When the aqueous cleavage of the B-O bond of B(OH)2-OSi(OH)3 (a cluster model of borosilicate glass) by HF with acetic acid (1 M pre-complexed etchant, +3 explicit H2O, associative route) is calculated with r2SCAN-D4/SMD//B3LYP-D4 (remark: this method missed its lab check), the ΔG of the reactant complex vs. separated reactants (25 °C) is 5.8 kJ/mol, the relative Gibbs energy of TS1 (B-F formation, 25 °C, separated reactants taken as zero) is 31.8 kJ/mol, the G(first intermediate, adduct) − G(separated reactants) at 25 °C is 14.0 kJ/mol, the G_rel of intermediate 2 (adduct, 25 °C, reference: reactants at infinite separation) is 1.5 kJ/mol, the free energy at 25 °C of the third activated complex (2 hydrogen transfers) with the separated reactants taken as zero is 10.4 kJ/mol and the Gibbs energy ΔG at 25 °C of the third intermediate (an adduct) referenced to infinitely separated reactants is 20.3 kJ/mol.